one additional Mo atom in normal-density a-SiO₂ (bond-switching model) (charge state +1, averaged over cells) was studied in r2SCAN (remark: the glass is a bond-switching model), where its Bader charge of Mo (at the start of migration) equals 0.90 e, its net spin moment (at the start of migration) equals 5 μB, its distance from Mo to its nearest atom (at the start of migration) equals 2.30 Å and its strain energy of the glass (at the start of migration) equals 0.49 eV.
Within r²SCAN on r²SCAN+rVV10 geometries, a surface Mo atom (bonded to 10 Mo, and to 2 C of the adsorbate; 0.1 Å above the adsorbate-free surface's top heavy atom) beside intact adsorbed 2,2,6,6-tetramethyl-3,5-heptanedione (enol) on bare Mo(110) (coverage 0.65 per nm²) is found to have a Bader charge of Mo (ground state) of 0.28 e and a Bader charge of Mo (with the core hole, counting its charge) of -0.19 e.
Within r²SCAN on r²SCAN+rVV10 geometries, a Mo atom (bonded to O and 4 Cl, and to O of the surface) of intact adsorbed MoOCl4 on clean monoclinic HfO₂(1̄11) slab (0.76 nm⁻² coverage) is found to have a Bader charge of Mo (ground state) of 2.50 e.
A Mo atom (bonded to 10 Mo at 2.58 to 3.23 Å and 1 Ti at 3.02 Å; bonded to the added Ti; in the electrode's outer plane) at Ti on Al's site (2.3 Å into the amorphous Al2O3 from the electrode's outer plane) in a stack of Mo(110)/a-Al₂O₃/Mo(110) MIM structure with 6.2 added oxygen atoms per nm² was studied in r2SCAN (remark: one small model of the interface; the stack has a lower, rebuilt form; includes a wider rearrangement of the stack; atoms move off their sites), where its Bader charge of Mo (ground state) equals -0.07 e.
A Mo atom (in ClMoO2; bonded to 2 O and Cl, and to Ge of the surface) of the adsorbed product of the step Ge-H* + MoO2Cl2 → Ge-MoO2Cl* + HCl on Ge(111), with one H on each top Ge atom (coverage 0.80 per nm²) was studied in r²SCAN on r²SCAN+rVV10 geometries (remark: the product may have lower forms; less sure, as electrons probably drifted into a level that the hole pulls down), where its Bader charge of Mo (with the core hole, counting its charge) equals 1.68 e and its adsorbate's gain of Bader electrons with the core hole (which overstates the charge transfer) equals 0.82.
Within r2SCAN, Mo substituting for Hf in B₂Hf [P6/mmm, hexagonal] is found to have a Bader charge of Mo of 0.90 e, a magnetic moment of Mo of 0 μB, a relaxation volume of -3.9 Å³, a shortest Mo-B distance of 2.50 Å and a shortest Mo-Hf distance of 3.13 Å.
Mo interstitial in a-GeSe (charge +4 e, most stable site in each amorphous cell, cell-averaged) was studied in r2SCAN (remark: a learned potential made the glass; charge or spin leaves the guest in some cells), where its Bader charge of Mo equals 1.01 e and its net spin moment equals 1 μB.
Within r²SCAN on r²SCAN+rVV10 geometries, a Mo atom (in C10H26MoN3O; bonded to 3 N and O, and to O of the surface) of the adsorbed product of the step O-Mo(NtBu)2(NMe2)* + H2O → O-Mo(NtBu)(NHtBu)(NMe2)(OH)* (earlier: Mo(NtBu)2(NMe2)2 binds at O-H and loses NMe2 as HNMe2) on α-cristobalite SiO2(101) with 4.9 single silanols per nm² (coverage 0.61 per nm²) (remark: the product may have lower forms) is found to have a Bader charge of Mo (ground state) of 2.40 e, a Bader charge of Mo (with the core hole, counting its charge) of 2.06 e and an adsorbate's gain of Bader electrons with the core hole (which overstates the charge transfer) of 0.21.
Within r2SCAN, vacancy-assisted Mo migration in AlRu [Pm3̄m, cubic] (from substitutional Mo on the Ru sublattice plus an Ru vacancy, the most stable pair having Mo on an Al site) is found to have a Bader charge of Mo (in the lowest state) of 0.60 e, a magnetic moment of Mo (in the lowest state) of 0 μB, a relaxation volume (in the lowest state) of 3.1 Å³, a shortest Mo-Ru distance (in the lowest state) of 2.48 Å and a shortest Mo-Al distance (in the lowest state) of 2.72 Å.
Within r2SCAN, O on S's site next to Se on S's site in 2H-MoS2 [P63/mmc] (2H polytype, at the measured lattice, charge 0) is found to have a Bader charge of Mo (one atom 1.7 Å from the defect's centre) of 1.35 e, a Bader charge of S (mean over 2 atoms 2.7 Å from the defect's centre) of -0.64 e, a Bader charge of Mo (one atom 2.7 Å from the defect's centre) of 1.39 e, a Bader charge of Mo (one atom 2.8 Å from the defect's centre) of 1.21 e, a Bader charge of S (one atom 3.3 Å from the defect's centre) of -0.64 e and a Bader charge of S (one atom 3.4 Å from the defect's centre) of -0.61 e.
Within r2SCAN, a Mo atom (bonded to 1 N at 2.08 Å and 9 Mo at 2.60 to 3.19 Å; bonded to the added N; in the electrode's outer plane) at N on O's site (1.4 Å outside the electrode's outer plane) in a stack of monoclinic HfO₂(010) between molybdenum(110) electrodes (remark: one small model of the interface) is found to have a Bader charge of Mo (ground state) of 0.11 e.